Computed values

1. Cu (Fm-3m, No. 225), freestanding 0.72 nm (100) film, thickness: 4 atomic layers, adsorbate: F (ordered, top side only), coverage: 7.8 atoms/nm²: RPBE on rescaled r²SCAN geometries (remark: this method missed its lab check on elements' work functions) WF (avg. of top and bottom faces) 5.45 eV
2. RhAl (Pm-3m, No. 221), off-center C on the Al site: RPBE (remark: not checked against measurements; it's magnetic in only some functionals) formation energy relative to the most stable C site in the extreme Rh-rich limit, where a native defect has zero formation energy 0.00 eV, formation energy relative to the most stable C site in the extreme Al-rich limit, where a native defect has zero formation energy 2.10 eV, ΔEf relative to the most stable C site (midpoint chemical potentials) 0.59 eV